Calculated properties

Task: estimate the DFT-r2SCAN result for HfZr6In (Cmmm) (P4/mmm ordered phase).
Answer: DOS near E_F (about ±0.4 eV) 1.144 states/eV per atom

Q: What does DFT-r2SCAN give for Cr6FeCoB4 (Amm2) ((001) in-plane biaxial strain of -1.6%)?
A: The DOS near E_F (about ±0.4 eV) is 0.701 states/eV per atom, the energy relative to the unstrained structure is 9.597 meV atom⁻¹ and the mean in-plane stress σ_∥ (positive = tensile) is -10.79 GPa.

Q: What does r²SCAN+rVV10 give for TiNi4Zn2Ge (P4/mmm) (100% unlike-species pairs, P4/mmm ordering)?
A: The DOS near E_F (about ±0.4 eV) is 0.621 states/eV per atom.

Q: What does DFT (LDA) give for Pd2AuIn (P42/mmc)?
A: The DOS near E_F (about ±0.4 eV) is 0.354 states/eV per atom.

Q: What does DFT-PBEsol give for GdZn2SiGe (I4mm)?
A: The DOS near E_F (about ±0.4 eV) is 0.571 states/eV per atom, the spin polarization around the Fermi energy is -41.97 %, the max. atomic spin moment m_s is 6.743 μ_B and the ΔE relative to the P4/mmm configuration is 5.058 meV atom⁻¹.

Task: estimate the rev-vdW-DF2 result for HfSnSe2Te2 (Pm) (-2% biaxial strain in the (001) plane).
Answer: DOS near E_F (about ±0.4 eV) 0.332 states/eV per atom, energy relative to the unstrained structure 7.098 meV atom⁻¹ and mean in-plane stress σ_∥ (positive = tensile) -1.957 GPa

Task: estimate the DFT-HSE06 result for MgScRhPt (P4/nmm).
Answer: DOS near E_F (about ±0.4 eV) 0.297 states/eV per atom

Task: estimate the r²SCAN+D3(BJ) result for WTi3Se8 (P-6m2).
Answer: DOS near E_F (about ±0.4 eV) 0.334 states/eV per atom

Task: estimate the DFT-PBEsol result for HfWO4 (P4/nmm) ((001) in-plane biaxial strain of +1%).
Answer: DOS near E_F (about ±0.4 eV) 0.669 states/eV per atom, energy relative to the unstrained structure 3.792 meV atom⁻¹ and mean in-plane stress σ_∥ (positive = tensile) 6.573 GPa

Q: What does DFT-HSE06 give for IrRhPt4Al8 (P2/m)?
A: The DOS near E_F (about ±0.4 eV) is 0.117 states/eV per atom.

Task: estimate the DFT-r2SCAN result for Ru6Co6CuNi3 (Fmm2).
Answer: DOS near E_F (about ±0.4 eV) 0.915 states/eV per atom, spin polarization around the Fermi energy 0.58 % and max. atomic spin moment m_s 2.044 μ_B

Task: estimate the OFR2 result for SrLaVO4 (I4mm).
Answer: DOS near E_F (about ±0.4 eV) 0.270 states/eV per atom, spin polarization around the Fermi energy 91.23 % and max. atomic spin moment m_s 1.731 μ_B

Task: estimate the DFT-r2SCAN result for CrN (I4/mmm).
Answer: DOS near E_F (about ±0.4 eV) 0.139 states/eV per atom and max. atomic spin moment m_s 2.655 μ_B
As measured, CrN (phase not stated) has an ordered moment of 2.36 μB (for Cr, 4.2 K, low-temperature distorted phase, neutron diffraction).

Task: estimate the DFT-r2SCAN result for Ni12AlP3 (P4/mmm) (P = 3 GPa).
Answer: DOS near E_F (about ±0.4 eV) 0.720 states/eV per atom

Q: What does r²SCAN+rVV10 give for TaPt3Se8 (C2/m) (P = 4 GPa)?
A: The DOS near E_F (about ±0.4 eV) is 0.305 states/eV per atom.

Task: estimate the EV93 result for Y5ScIr3Pd3 (Imm2).
Answer: DOS near E_F (about ±0.4 eV) 0.506 states/eV per atom

Q: What does r²SCAN+SOC give for Cu4PbSiS4Se2 (Cm) ((001) in-plane biaxial strain of -1.2%)?
A: The DOS near E_F (about ±0.4 eV) is 0.311 states/eV per atom.

Q: What does DFT-PBEsol give for HfW3O8 (C222)?
A: The DOS near E_F (about ±0.4 eV) is 0.285 states/eV per atom.

Q: What does vdW-DF3-opt1 give for Ta11Cr (Cmmm) (+1.6% biaxial strain in the (100) plane)?
A: The DOS near E_F (about ±0.4 eV) is 1.276 states/eV per atom.

Q: What does HSEsol give for Sc2Ni2Ge3 (Cmcm)?
A: The DOS near E_F (about ±0.4 eV) is 0.333 states/eV per atom.

Q: What does DFT-r2SCAN give for FeIr2Al4 (P42/mmc)?
A: The DOS near E_F (about ±0.4 eV) is 0.276 states/eV per atom and the ΔE relative to the I4/mmm configuration is -9.867 meV atom⁻¹.

Task: estimate the SOGGA result for NiPd8In5 (Amm2) (on the lattice of NiAg8In5).
Answer: DOS near E_F (about ±0.4 eV) 0.593 states/eV per atom

Task: estimate the DFT-PBEsol result for La3Pd4Cu4 (Immm) (+0.5% uniaxial strain along [100]).
Answer: DOS near E_F (about ±0.4 eV) 0.454 states/eV per atom, energy relative to the unstrained structure 0.123 meV atom⁻¹ and uniaxial stress (+ tensile, − compressive) 0.450 GPa

Q: What does DFT-r2SCAN give for Au8Cd3 (C2/m)?
A: The DOS near E_F (about ±0.4 eV) is 0.273 states/eV per atom.

Q: What does DFT-r2SCAN give for ordered MgYRh2Sn0.5Si1.5 (C2/m) (46% unlike-species pairs, P-1 ordering)?
A: The DOS near E_F (about ±0.4 eV) is 0.426 states/eV per atom and the ΔE relative to the Cm configuration is -6.164 meV atom⁻¹.

Q: What does DFT-PBEsol give for Sc8ZrP6 (R-3) (at 1.5 GPa)?
A: The DOS near E_F (about ±0.4 eV) is 0.469 states/eV per atom.

Task: estimate the DFT-PBEsol result for Y4GeBiSe2 (Imma) (P = 0.5 GPa).
Answer: DOS near E_F (about ±0.4 eV) 0.288 states/eV per atom

Q: What does DFT-PBEsol give for BaCr2GaO8 (P-3) (nonmagnetic calculation)?
A: The DOS near E_F (about ±0.4 eV) is 0.739 states/eV per atom and the ΔE vs. ferromagnetic start is 26.62 meV per Cr atom.

Task: estimate the DFT (LDA) result for NbMoC2 (P-6m2).
Answer: DOS near E_F (about ±0.4 eV) 0.527 states/eV per atom

Task: estimate the SCAN result for NiPtGe4 (P21212).
Answer: DOS near E_F (about ±0.4 eV) 0.372 states/eV per atom

Task: estimate the DFT-HSE06 result for SrRuFeO6 (P-31m) (remark: not the ground state).
Answer: DOS near E_F (about ±0.4 eV) 0.317 states/eV per atom, spin polarization around the Fermi energy 32.96 % and max. atomic spin moment m_s 2.924 μ_B

Task: estimate the DFT-PBEsol result for MnFe8Pd2Ni (Pmm2) ([001] axis strained uniaxially by -1.2%) (remark: doubtful).
Answer: DOS near E_F (about ±0.4 eV) 1.125 states/eV per atom, spin polarization around the Fermi energy -21.34 %, max. atomic spin moment m_s 2.652 μ_B, energy relative to the unstrained structure 0.780 meV atom⁻¹ and uniaxial stress (+ tensile, − compressive) -1.659 GPa